Simulation summary

Formula & Case & Theory & Remark & log10 of the rate coefficient in 1/s at 200 °C & log10 of the rate coefficient in 1/s at 300 °C & log10 of the rate coefficient in 1/s at 400 °C \\
\hline
N migration at Mo(111) (toward the bulk) & 9.7 nitrogen adatoms per square nanometer (5 per cell), all left on the surface but the most weakly bound, which moves from its best buried site no deeper than 2.15 Å to its best site 2.15 to 4.3 Å deep & r2SCAN+rVV10 + harmonic transition-state theory on rescaled rev-vdW-DF2 geometries and vibrations & not checked against measurements; the layer reconstructs the surface, and other reconstructions may be lower; metastable, as a structure with one of the layer's atoms under the surface lies lower; a whole plane shifted sideways, so it may depend on the slab's size; a lower minimum on the outer side makes the barrier from there higher; the saddle leads to a state with another adatom moved & -0.5 & 1.9 & 3.6 \\